Computed values

With r²SCAN ΔSCF, we obtain for the F-O pair (F_{S}–O_{S}) in 2H-MoS2 (2H polytype, at the measured lattice, charge -1, atom: Mo with 1 O at 2.06 Å, 1 F at 2.14 Å and 4 S at 2.38 to 2.41 Å, 2.1 Å from the defect) (remark: such values missed their lab check, which had only other elements; less sure, as charge may have moved towards the hole) a Mo 3d binding energy shift with respect to the pristine bulk of -0.20 eV and a final-state contribution to the Mo 3d core-level shift relative to the perfect crystal of -0.15 eV.
Calculations on a Mo atom (bonded to 1 F at 2.14 Å and 9 Mo at 2.64 to 3.15 Å; bonded to the added F; in the electrode's outer plane) at interstitial F (1.7 Å into the amorphous SiO2 from the electrode's outer plane) in a stack of sandwich of non-crystalline SiO2 between molybdenum (110) slabs enriched in oxygen by 1.8 atoms per nm² with LAK ΔSCF on r²SCAN geometries (remark: atoms' shifts narrowly missed their lab check; one small model of the interface; the stack has a lower, rebuilt form) yield a change in the same atom's Mo 3d binding energy on introducing the defect of 0.26 eV.